Formula & Space group & System & Functional & Remark & Result \\
\hline
GeBi2Te4 & R3m & sheet, 1 layer & r²SCAN+rVV10 & doubtful & ionization potential (IP) 4.78 eV \\
InAl$_{3}$AsSb$_{3}$ (11-20) & R3m & t$_{film}$ = 8.7 Å & DFT (r2SCAN) & - & electron affinity χ 4.06 eV \\